* crednerite CuMnO2, (100) surface plane, terminated by O over CuMn, from the bulk band edges: HSE06 electron affinity 3.83 eV